Calculated properties

A free-standing 1.18 nm diameter [0001] nanowire of MoP (P-6m2) (24 atoms per repeat, as Mo12P12, 300 K, current along the wire) was studied in r²SCAN (remark: not checked against measurements; magnetic here, unlike the bulk, perhaps spuriously; functionals differ widely on its moments; another spin state competes; another spin state is nearly tied, and may conduct very differently), where its ballistic conductance at E − E$_F$ = -0.2 eV equals 8.86 G₀, its ballistic conductance at E − E$_F$ = -0.1 eV equals 7.29 G₀, its ballistic conductance at E − E$_F$ = +0.1 eV equals 9.64 G₀ and its ballistic conductance at E − E$_F$ = +0.2 eV equals 8.29 G₀.
Within r²SCAN-D4/SMD//B3LYP-D4, the aqueous cleavage of the Si-O bond of Si(OSiH3)2(O⁻)-OSiH3 (a cluster model of SiO2 in an alkali) by F⁻ (3 further explicit waters, etchant at 1 mol/L, associative path) (remark: this method missed its lab check; continuum solvation is poor at so high a charge) is found to have a Gibbs free energy of the reactant complex relative to the separated reactants at 25 °C of 18.3 kJ/mol, a Gibbs free energy of the first transition state (Si-F bond formation) relative to the separated reactants at 25 °C of 59.7 kJ/mol, a ΔG of the adduct intermediate with respect to the separate reactants at 25 °C of 43.1 kJ/mol and a product-complex free energy at 25 °C, referenced to the free reactants of 32.6 kJ/mol.
Within HSE06, an O vacancy near the interface of Al2O3 on In0.5Ga0.5As(110) (2.3 Å into the amorphous Al2O3 from interface 1, the upper (110) face of In0.5Ga0.5As against Al2O3, total charge +1, reaction: H in the O vacancy → the vacancy + H on a nearby anion) (remark: one path at one site in one model; not checked against measurements) is found to have a forward energy barrier of 2.10 eV, an energy of the transition state relative to the final state of 1.00 eV and a reaction energy, ΔE of 1.10 eV.
N at a vacancy trap on the C sublattice of NbC (Fm$\bar{3}$m) (N next to 6 Nb, including the vacancy's formation, N taken from NH3 with release of H2, removed C referred to the pure element) was studied in r²SCAN (remark: not checked against measurements; the defect's cell may have distorted, which slightly raises its energy), where its solution energy without ZPE correction equals -0.01 eV and its solution energy E$_{sol}$ including zero-point energy equals -0.45 eV.
Tin atoms randomly occupying ruthenium lattice sites in Ru (P6$_3$/mmc) (3.1 per 100 lattice sites) was studied in LDA on PBEsol geometries, where its density of states at the Fermi level equals 0.80 states/(eV atom).
Within LAK on r²SCAN geometries, an O atom (neighbours Ga at 1.87 Å (which has 5 O), In at 2.23 Å (6 O), In at 2.27 Å (6 O), In at 2.53 Å (4 O); 2.65 Å from the defect) at an O vacancy holding one H (charge 0; as H on metal; the missing O was bonded to 2 In and 1 Ga; nearest metals In at 2.0 Å, Ga at 2.2 Å, Ga at 2.9 Å, In at 3.3 Å and In at 3.6 Å) in amorphous indium gallium oxide with an atomic In:Ga ratio of 3:1 (remark: not checked against measurements; a learned potential made the glass; it may ionize in a larger cell; this form is never the stable one in HSE06) is found to have an isotropic hyperfine interaction constant of the ¹⁷O nucleus of -82.0 MHz, a ¹⁷O hyperfine principal value (smallest in magnitude) of -74.0 MHz, a principal ¹⁷O HFCC (middle in magnitude) of -74.0 MHz and a largest-magnitude principal value of the ¹⁷O hyperfine tensor of -100 MHz.
An ordered monolayer of the thiol C4H10S (R-SH → RS* + ½ H2, R = butyl) on clean Ti(0001) (3.85 molecules per nm², 2 per cell) was studied in r²SCAN+rVV10 on rev-vdW-DF2 geometries (remark: this kind of calculation missed its lab check; r2SCAN+rVV10's magnetism here may be an artefact; such changes were mostly too negative; without spin, though the layer may be magnetic), where its work function change upon coating equals -1.87 eV.
A C atom (in C5H5F3O2; bonded to H and 2 C) of reacted trifluoroacetylacetone (enol) (turned into C6H8F3O2 (with CH3 from the slab, on Si)) on α-cristobalite SiO$_2$(101) surface with 2.4 OSi(CH3)3 and 2.4 OH groups per nm² (coverage 0.61 per nm²) was studied in HSE06 ΔSCF on r²SCAN+rVV10 geometries (remark: not checked against measurements; one of several forms of this termination; other products may be lower), where its core-level C 1s binding-energy shift (relative to C bonded to H and 2 C in gaseous Htfac) equals -1.91 eV.
Within r²SCAN ΔSCF on HSE06 geometries, a C atom (bonded to 1 C at 1.50 Å and 3 Si at 1.92 to 1.98 Å; bonded to the added C; 1.4 Å into the 4H-SiC from the interface) at C on Si's site (charge +1; spin moment 1 μB; 2.3 Å into the 4H-SiC from the interface) in a stack of SiO2 on 4H-SiC(1-100) (remark: atoms' shifts narrowly missed their lab check; one small model of the interface; the mean of any spin-split line) is found to have a C 1s core-level shift (CLS) referenced to the average binding energy inside the 4H-SiC with the defect absent of 1.56 eV.
Ni$_2$Al$_3$ (P$\bar{3}$m1) (D513 structure, in tension along [2-1-10], other stresses relaxed) was studied in r²SCAN, where its lateral strain normal to both the tensile axis and [01$\bar{1}$0] at 15% elongation equals -1.7 %.
The point defect Ta$_\text{Ga}$ in β-Ga$_2$O$_3$ (C2/m) (on the Ga site with 6 O neighbours at a mean 2.00 Å, net spin 0 μB at charge +2 and 1 μB at charge +1) was studied in r²SCAN (remark: one charge would lose its carrier to a band; from an extrapolated curve; such barriers missed their lab check, and real ones can be far lower), where its classical e⁻ capture barrier (CCD curve crossing, q$_{initial}$ = +2) equals 0.22 eV and its Marcus activation energy for electron capture by the defect in charge state +2 equals 0.23 eV.
Re/Fe(100) (single adatom) was studied in r²SCAN+rVV10 (remark: this method missed its lab check on barriers), where its activation energy for adatom hopping along the easiest direction equals 1.007 eV and its E$_a$ for exchange with a surface atom equals 0.818 eV.
the reaction Ir(hfac)(CO)2* + H* → Ir(CO)2* + Hhfac* on Ir(100) (Hhfac: hexafluoroacetylacetone (enol), hfac: hexafluoroacetylacetonate) was studied in harmonic transition-state theory on RPBE//rev-vdW-DF2 (remark: the saddle is only one stage's, and another may be higher; the barrier may be too low, as DFT didn't follow the whole path; DFT didn't follow the whole path), where its log10 of the site-normalized forward rate constant in s⁻¹ at unit coverages, 200 °C equals 2.9, its log10 of the site-normalized forward rate constant in s⁻¹ at unit coverages, 300 °C equals 4.8, its log10 of the site-normalized forward rate constant in s⁻¹ at unit coverages, 400 °C equals 6.1 and its log10 of the site-normalized backward rate constant in s⁻¹ at unit coverages, 300 °C equals 0.0.
Within HSE06, the (Zn$_\text{Al}$ + Zn$_\text{Al}$) complex in wurtzite AlN (P6$_3$mc) (charge 0, spin 1, about Cs symmetry, nucleus: Zn with 4 N at 1.97 to 2.20 Å, part of the defect, 2.2 Å from the atom with the most spin) (remark: sensitive to the k-mesh) is found to have a quadrupole coupling constant of ⁶⁷Zn of 51.7 MHz, a quadrupolar asymmetry parameter η$_Q$ of 0.04, a net spin within the atom's Voronoi cell of 0.049 electrons, an integrated s spin density inside the atomic PAW sphere of -0.011 electrons, a l = 1 component of the spin population in the atom's PAW sphere of 0.018 electrons and a N$_d$↑ − N$_d$↓ in the atom's PAW sphere of 0.044 electrons.
Within DD-PBE0 on r²SCAN geometries, an interstitial Ru in porous organosilicate glass (SiCOH) (methyl:Si ratio 2:3) (charge 0, mean over cells) (remark: not checked against measurements; the glass is a bond-switching model; an electronic state is unsure; a saddle is unconfirmed; a lower path may be missing) is found to have a migration barrier over 10 Å from the lowest-energy site of 2.10 eV.
the gas-phase proton-transfer reaction TaBr$_2$I$_3$ + HI → TaBrI$_4$ + HBr was studied in PW6B95-D3(BJ)//ωB97X-D3(BJ) (remark: the same calculation in ωB97M-V missed its lab check on transition metals' reaction enthalpies), where its 298 K reaction enthalpy equals 11.4 kJ/mol.
bare buckled-dimer Si(100), p(2×2) cell, following iodine adsorption to 8.5 × 10¹⁴ cm⁻² (1.18 nm² cell) was studied in r²SCAN+rVV10 (remark: a rebuilt layer, which a real surface needn't reach; this method missed its lab check on level shifts), where its change in vacuum level on surface modification, aligned to the potential in the slab interior equals 0.43 eV.
The point defect Ru$_\text{i}$ in rhombohedral LaAlO$_3$ was studied in r²SCAN with HSE06 band edges (remark: a lower state may be missing; a further charge may be stable; a charge may not be stable; the carriers may be the host's own), where its maximum stable charge state, q$_{max}$ equals 6 e.
an isolated pair of neutral Os and Ir atoms (lowest electronic state found, relative to the separate atoms) was studied in scalar-relativistic ωB97M-V (remark: not checked against measurements; lacks spin-orbit coupling, which matters here), where its two-body interaction energy at 1.1 Å separation equals 181.2 eV, its two-body interaction energy at 1.2 Å separation equals 108.9 eV, its two-body interaction energy at 1.3 Å separation equals 64.36 eV, its two-body interaction energy at 1.4 Å separation equals 37.02 eV, its two-body interaction energy at 1.5 Å separation equals 20.34 eV and its two-body interaction energy at 1.6 Å separation equals 10.27 eV.
Within rev-vdW-DF2, an ordered monolayer of the carboxylic acid C7H5F9O2 (R-COOH → RCOO* + ½ H2, R = 1H,1H,2H,2H-perfluorohexyl) on clean Cu(100) (2.63 molecules per nm², 1 per cell) (remark: this kind of calculation missed its lab check; such tilts were far too large) is found to have a θ$_{tilt}$ of the chains (vs surface normal) of 56 °.
The (Bi$_\text{Ge}$ + S$_\text{Ge}$) complex in diamond-cubic Ge (Fd$\bar{3}$m) (at the measured lattice, charge 0, spin 1/2, about Cs symmetry) was studied in HSE06 (remark: this charge is never the stable one; sensitive to the k-mesh), where its total spin-up minus spin-down population of the Bi atoms equals 0.02 electrons, its total spin-up minus spin-down population of the Ge atoms equals 0.85 electrons and its total spin-up minus spin-down population of the S atoms equals 0.13 electrons.
Within ωB97M-V/SMD//B3LYP-D4, the first intermediate in the aqueous cleavage of the Si-O bond of Si(CH3)(OH)2-OSi(OH)3 (a cluster model of a low-k organosilicate) by HF2⁻ with NH4⁺ (3 further explicit waters, etchant at 1 mol/L, its parts already together, associative path; at this point: adduct) is found to have a Wiberg bond order (WBO) of the silicon–oxygen bond to the leaving group of 0.69, an IAO net charge q(Si) of the central atom of 1.82 e, a partial charge on the leaving oxygen from intrinsic atomic orbital analysis of -1.02 e and a Wiberg bond order (WBO) of the new silicon–fluorine bond of 0.48.
a vacuum-separated Hf$_{0.5}$Zr$_{0.5}$O$_2$ (010) slab containing 8 cation planes and constructed from the non-centrosymmetric orthorhombic structure (space group Pca2_1) (polar axis c, Hf and Zr in alternate planes, with 2 H2O taken up on each face per 27 Å² cell) was studied in one-shot HSE06 on r²SCAN+rVV10 orbitals and geometries (remark: not checked against measurements; sensitive to the arrangement of H; the k-mesh can miss a band edge), where its χ (mean of both faces) equals 2.17 eV.
a CuInP2S6-type monolayer of CuAlP2S6 (relaxed from a polar start, dipole pointing up) was studied in r²SCAN+rVV10 (remark: not checked against measurements; another form is lower than the polar one), where its shortest Al–S bond length for 6-coordinate Al equals 2.38 Å, its max d(Al-S) for CN(Al) = 6 equals 2.54 Å and its Cu–S interatomic distance around Cu with 3 nearest neighbours equals 2.21 Å.
Rh(acac) adsorbed on Rh(100) (acac: acetylacetonate) was studied in rev-vdW-DF2, where its q$_{ads}$ (Bader) equals -0.44 e, its ΔΦ (after minus before adsorption) at one adsorbate per 1.16 nm² equals -0.47 eV and its maximum harmonic vibrational wavenumber of the adsorbate equals 3043 cm⁻¹.
Sr-doped m-Hf$_{0.5}$Zr$_{0.5}$O$_2$ (P21/c), 3.12 cat% Sr, with 1.56% compensating O vacancies (clamped to the polar phase's (111) plane at +1% biaxial strain, in its own lowest orientation, one quasi-random Zr16Hf15SrO63 cell) was studied in HSE06 on r²SCAN+rVV10 geometries (remark: not checked against measurements), where its top of the occupied states relative to that of the polar orthorhombic Pca2_1 film, anion-aligned equals -0.07 eV and its conduction band minimum relative to that of the polar Pca21 film (aligned at the anions) equals -0.07 eV.
Within r²SCAN+rVV10 with PBEsol's Born charges and ε∞, Ruddlesden-Popper Sr5Ti4O13 with 1 Zr for Ti in 2 formula units (stress-free, space group C2, the ideal Ruddlesden-Popper cell's axes a ≤ b, single domain at 0 K and fixed strain) (remark: this method missed its lab check; functionals disagree on whether it's polar) is found to have a large-signal ε$_r$ (E ∥ a, ±1 MV/cm) of 144, an induced polarization along the a axis at E = 1 MV/cm of 12.69 μC/cm2 and a stored energy density at 1 MV/cm along a of 4.56 J/cm³.
the oxidation of the In–As bond in In(OH)$_2$(H$_2$O)-AsH$_2$ (a cluster model of InAs) by aqueous H$_2$O$_2$ in the presence of H$_3$O⁺ (3 further explicit waters, etchant at 1 mol/L, its parts already together, a second alternative to the lowest path found, multistep oxidation) was studied in r²SCAN-D4/SMD//B3LYP-D4 (remark: this method missed its lab check; the metal has fewer neighbors than in many solids, so may react far more easily than its film; the metal may hold too few waters; ωB97M-V's barriers on metals are below measured ones), where its Gibbs free energy of activation ΔG‡ at 25 °C for the greatest climb from the reactants or any previously reached minimum equals 69.7 kJ/mol.
Within r²SCAN, the point defect Cl$_\text{C}$ in 4H-SiC (P6$_3$mc) (4H polytype, charge +3, C3v symmetry, atom: the defect's Cl, with 4 Si as neighbours) is found to have an on-site force constant along the stiffest axis (all other atoms fixed) of 11.4 eV/Å², a self-force constant along the middle principal axis with the rest of the lattice frozen of 11.3 eV/Å² and a smallest eigenvalue of the on-site force-constant matrix with all other atoms held fixed of 11.2 eV/Å².
An O atom (bonded to 2 In, 1 Ga and 1 Zn; 2.74 Å from the defect) at interstitial H (charge -1; as H on metal; nearest metals Ga at 1.8 Å, In at 1.9 Å, Ga at 2.6 Å, In at 2.8 Å and Zn at 3.5 Å) in amorphous InGaZnO$_4$ generated with a cooling rate of 3 K/ps was studied in LAK on r²SCAN geometries (remark: such values missed their lab check; a learned potential made the glass; usually not the lowest form at this charge; includes a lasting rearrangement of the glass), where its ¹⁷O quadrupolar coupling constant C_Q equals -2.44 MHz.
Within r²SCAN on r²SCAN+rVV10 geometries, a Cl atom (bonded to Hf; one of 4 alike) of intact adsorbed HfCl4 on β-Si$_3$N$_4$(0001) carrying 6.0 F nm⁻² and 6.0 NH nm⁻² (coverage 0.67 per nm²) is found to have a net Bader charge of the chlorine atom in the ground state of -0.58 e, a Bader charge of Cl with the core hole (hole charge included) of 0.12 e, an adsorbate Bader electron gain in the core-hole state (overstates charge transfer) of 0.05 and an initial-state ΔBE(Cl 2p3/2) range across like atoms (max − min) of 0.25 eV.
A Zn atom (bonded to 5 O; to 4 O without the defect; 3.98 Å from the defect) at interstitial H (charge -1; as H on metal; nearest metals Zn at 1.7 Å, Zn at 1.8 Å, Ga at 3.0 Å, Ga at 3.1 Å and Ga at 3.1 Å) in amorphous gallium zinc oxide with an atomic Ga:Zn ratio of 1:1 was studied in r²SCAN (remark: not checked against measurements; a learned potential made the glass; usually not the lowest form at this charge; without the cell's charged background, about 0.2 eV higher per unit of positive charge; with the core hole its sign may differ), where its initial-state ΔBE(Zn 1s) vs. the Zn mean in the defect-free film equals -0.12 eV and its initial-state chemical shift of the Zn 1s XPS binding energy from the same atom's defect-free value equals -0.05 eV.